Calculated properties

Task: estimate the r²SCAN result for the neutral point defect Va_Si in Y₃Rh₉Sn₃Si₂ (P6̄2m, no. 189) (34-atom host supercell).
Answer: mean outward shift of the defect site's first shell of neighbours 0.042 Å and largest shift of a host atom 0.235 Å

Q: What does r2SCAN+D3(BJ) give for the neutral point defect Va_Hf (next to 3 S and 3 Se) in Hf₂TiSSe₅ (P3m1, no. 156) (36-atom host supercell) (remark: doubtful: the cell, or its vacuum, may be too small for this result)?
A: The mean outward shift of the defect site's first shell of neighbours is 0.217 Å and the largest shift of a host atom is 1.075 Å.